DFT results

Calculations on a suspended 1.28 nm diameter [001]-oriented nanowire of TiSi$_2$ (Fddd, #70) (with a the shortest axis and c the longest, 78 atoms per repeat, as Ti26Si52, 300 K, current along the wire) with PBEsol on rescaled r2SCAN geometries (remark: not checked against measurements; partly reconstructed from the ideal cut; functionals differ widely on its moments; very sensitive to the Fermi level) yield a conductance in the ballistic limit (Fermi energy shifted by -0.2 eV) of 2.04 G₀, a conductance in the ballistic limit (Fermi energy shifted by -0.1 eV) of 1.62 G₀, a conductance in the ballistic limit (Fermi energy shifted by +0.1 eV) of 1.92 G₀ and a conductance in the ballistic limit (Fermi energy shifted by +0.2 eV) of 2.29 G₀.
Calculations on a suspended 0.93 nm diameter [001]-oriented nanowire of ZrSi$_2$ (Cmcm, #63) (15 atoms per repeat, as Zr5Si10, 300 K, current along the wire) with RPBE on rescaled r2SCAN geometries (remark: not checked against measurements; partly reconstructed from the ideal cut; very sensitive to the Fermi level) yield a G$_{ball}$ of 2.26 G₀, a specific ballistic conductance G$_b$/A of 0.252 ×10¹⁵ S/m², a ballistic conductance per unit area relative to bulk of 0.662, a conductivity normalised by its bulk value at the same constant τ of 0.464 and a G↑/(G↑ + G↓) in the ballistic limit (↑ = majority spin) of 51 %.
With DFT-r2SCAN, we obtain for a suspended 0.94 nm diameter [100]-oriented nanowire of Al$_3$Zr (I4/mmm, #139) (D023 structure, 16 atoms per repeat, as Al12Zr4, 300 K, current along the wire) (remark: not checked against measurements; magnetic here, unlike the bulk, perhaps spuriously; its moments gain little, and may vanish with more k-points) a G$_{ball}$ of 4.26 G₀, a specific ballistic conductance G$_b$/A of 0.479 ×10¹⁵ S/m², a ballistic conductance per unit area relative to bulk of 1.10, a conductivity normalised by its bulk value at the same constant τ of 0.561 and a G↑/(G↑ + G↓) in the ballistic limit (↑ = majority spin) of 64 %.
With PBEsol on rescaled r2SCAN geometries, we obtain for a suspended 1.17 nm diameter [100]-oriented nanowire of PtSi (Pnma, #62) (40 atoms per repeat, as Pt20Si20, 300 K, current along the wire) (remark: not checked against measurements; partly reconstructed from the ideal cut) a G$_{ball}$ of 4.78 G₀, a specific ballistic conductance G$_b$/A of 0.348 ×10¹⁵ S/m², a ballistic conductance per unit area relative to bulk of 0.772 and a conductivity normalised by its bulk value at the same constant τ of 0.316.
Calculations on a suspended 0.62 nm diameter [111]-oriented nanowire of ZrN (Fm$\bar{3}$m, #225) (20 atoms per repeat, as Zr10N10, 300 K, current along the wire) with DFT-r2SCAN (remark: not checked against measurements; magnetic here, unlike the bulk, perhaps spuriously; another spin state competes; gapped, so only thermal carriers conduct and the value is very unsure) yield a G$_{ball}$ of 0.0739 G₀, a specific ballistic conductance G$_b$/A of 0.0189 ×10¹⁵ S/m², a ballistic conductance per unit area relative to bulk of 0.0163 and a conductivity normalised by its bulk value at the same constant τ of 0.0032.
Calculations on a suspended 0.46 nm diameter [2$\bar{1}$$\bar{1}$0]-oriented nanowire of Ni$_2$Al$_3$ (P$\bar{3}$m1, #164) (5 atoms per repeat, as Al3Ni2, 300 K, current along the wire) with PBEsol on rescaled r2SCAN geometries (remark: not checked against measurements) yield a conductance in the ballistic limit (Fermi energy shifted by -0.2 eV) of 2.96 G₀, a conductance in the ballistic limit (Fermi energy shifted by -0.1 eV) of 3.00 G₀, a conductance in the ballistic limit (Fermi energy shifted by +0.1 eV) of 3.01 G₀ and a conductance in the ballistic limit (Fermi energy shifted by +0.2 eV) of 3.30 G₀.
With PBEsol + non-self-consistent spin-orbit coupling on rescaled r2SCAN geometries, we obtain for a suspended 0.79 nm diameter [100]-oriented nanowire of RhSi (Pnma, #62) (20 atoms per repeat, as Rh10Si10, 300 K, current along the wire) (remark: not checked against measurements; partly reconstructed from the ideal cut) a conductance in the ballistic limit (Fermi energy shifted by -0.2 eV) of 1.65 G₀, a conductance in the ballistic limit (Fermi energy shifted by -0.1 eV) of 1.55 G₀, a conductance in the ballistic limit (Fermi energy shifted by +0.1 eV) of 1.63 G₀ and a conductance in the ballistic limit (Fermi energy shifted by +0.2 eV) of 2.00 G₀.
With DFT-r2SCAN, we obtain for a suspended 0.65 nm diameter [110]-oriented nanowire of Pt$_2$Si (I4/mmm, #139) (12 atoms per repeat, as Pt8Si4, 300 K, current along the wire) (remark: not checked against measurements; partly reconstructed from the ideal cut; gapped, so only thermal carriers conduct and the value is very unsure) a G$_{ball}$ of 1.22 G₀, a specific ballistic conductance G$_b$/A of 0.283 ×10¹⁵ S/m², a ballistic conductance per unit area relative to bulk of 0.525 and a conductivity normalised by its bulk value at the same constant τ of 0.279.
With PBEsol on rescaled r2SCAN geometries, we obtain for a suspended 0.65 nm diameter [0001]-oriented nanowire of Re (P6$_3$/mmc, #194) (10 atoms per repeat, 300 K, current along the wire) (remark: not checked against measurements) a G$_{ball}$ of 6.02 G₀, a specific ballistic conductance G$_b$/A of 1.42 ×10¹⁵ S/m², a ballistic conductance per unit area relative to bulk of 0.928 and a conductivity normalised by its bulk value at the same constant τ of 0.719.
Calculations on a suspended 0.77 nm diameter [111]-oriented nanowire of Nb$_3$Al (Pm$\bar{3}$n, #223) (24 atoms per repeat, as Al6Nb18, 300 K, current along the wire) with RPBE on rescaled r2SCAN geometries (remark: not checked against measurements; functionals differ widely on its moments) yield a conductance in the ballistic limit (Fermi energy shifted by -0.2 eV) of 5.19 G₀, a conductance in the ballistic limit (Fermi energy shifted by -0.1 eV) of 5.57 G₀, a conductance in the ballistic limit (Fermi energy shifted by +0.1 eV) of 2.75 G₀ and a conductance in the ballistic limit (Fermi energy shifted by +0.2 eV) of 1.75 G₀.
With DFT-r2SCAN, we obtain for a suspended 0.43 nm diameter [001]-oriented nanowire of Al$_3$Ti (I4/mmm, #139) (D022 structure, 8 atoms per repeat, as Al6Ti2, 300 K, current along the wire) (remark: not checked against measurements; partly reconstructed from the ideal cut; magnetic here, unlike the bulk, perhaps spuriously; another spin state competes) a conductance in the ballistic limit (Fermi energy shifted by -0.2 eV) of 2.11 G₀, a conductance in the ballistic limit (Fermi energy shifted by -0.1 eV) of 2.00 G₀, a conductance in the ballistic limit (Fermi energy shifted by +0.1 eV) of 1.99 G₀ and a conductance in the ballistic limit (Fermi energy shifted by +0.2 eV) of 1.79 G₀.